Si: silicon with 1 As added and 3 Si removed, in charge state −2, structure a11959 by PBEsol -> net change in energy since the start -0.80 eV
MoSe2: monolayer MoSe2 with 3 H added and 2 Se removed, structure aabb47 by PBEsol -> net change in energy since the start -3.31 eV
Ge: the Ge(001) surface with 1 Cl, 1 Ge, 1 S and 2 H added, structure 9dbd83 by PBEsol -> net change in energy since the start -0.18 eV
GaN: GaN with 2 Ga and 1 Mg added, in charge state +2, structure bff94b by PBEsol -> net change in energy since the start -0.51 eV